Calculated properties

Calculations on monoclinic Co-Pt-Al compound CoPtAl₂ (space group P2₁) (uniaxial strain ε = +1.5% along [100]) with mBEEF yield a density of states within about 0.2 eV of the Fermi level of 0.227 states/eV per atom, a spin polarisation near the Fermi level of -15.15 % and a largest spin moment on one atom of 1.201 μB.

Calculations on monoclinic Co-Pd-Cu compound Co₂PdCu₂ (space group C2/m) (120° spiral spin structure) with PBEsol yield a mean distance to the nearest neighbour of 2.467 Å.